We ran DFT-r2SCAN on an In atom (bonded to 6 O; to 5 O without the defect; 3.05 Å from the defect) at an O vacancy holding one H (charge -1; as H on metal; the missing O was bonded to 3 In and 1 Zn; nearest metals In at 1.7 Å, Zn at 2.0 Å, Zn at 2.2 Å, Zn at 2.7 Å and Zn at 3.0 Å) in amorphous In-Zn mixed oxide with a molar In-to-Zn ratio of 1:3 (remark: not checked against measurements; a learned potential made the glass; it may ionize in a larger cell; metals trap two of the electrons, and in HSE06 such forms are almost never as stable as charge +1; without the cell's charged background, about 0.2 eV higher per unit of positive charge; with the core hole its sign may differ) and found that its ΔE_B(In 1s, initial state) with respect to the pristine-film In average is 0.26 eV and its initial-state In 1s core-level binding energy shift relative to the same atom in the defect-free structure is -0.06 eV.
When Pca2₁ HfO2 with Mg on 6.25% and Ta on 12.5% of the cation sites (stress-free, one quasi-random Hf26Ta4Mg2O64 cell) is calculated with DFT (LDA) (remark: not checked against measurements), the unit-cell dimension a is 5.169 Å, the lattice parameter b is 4.951 Å and the cell parameter c is 4.981 Å.